Calculated properties

tetragonal Ti2Rh2Co2ZnAl (No. 115), P-4m2 site ordering, fraction of unlike pairs = 33%
functional: SevenNet-l3i5 (machine-learned potential)
total energy with respect to the P-4m2 configuration with 100% unlike-atom pairs: 85.09 meV per atom

orthorhombic ordered MgHf0.5Zr0.5RhGa (No. 42)
functional: WC
remark: doubtful: it includes the strain energy of another functional's geometry
total energy with respect to the P-4m2 configuration with 100% unlike-atom pairs: 29.33 meV per atom

tetragonal ordered HfIrCoIn0.5Ga0.5 (No. 115), P-4m2 site ordering, fraction of unlike pairs = 67%
functional: r²SCAN
remark: doubtful: it includes the strain energy of another functional's geometry
total energy with respect to the P-4m2 configuration with 100% unlike-atom pairs: 153.1 meV per atom

tetragonal Ti2Ru2CoCuAl2 (No. 115), P-4m2 site ordering, fraction of unlike pairs = 67%
functional: MACE-MPA-0 (machine-learned potential)
total energy with respect to the P-4m2 configuration with 100% unlike-atom pairs: -11.14 meV per atom